DFT-PBEsol predicts that a neutral H interstitial (Hᵢ) in ZrTi₂N₃ (P3̄m1) (24 atoms per supercell, pure elements as reference) (remark: doubtful: it includes the strain energy of another functional's geometry) has a formation energy of 1.6 eV.
DFT-PBEsol predicts that a neutral S-on-W antisite in a sheet of WS2 (36-atom cell, W-rich) (remark: doubtful: it includes the strain energy of another functional's geometry) has a formation energy of 7.1 eV.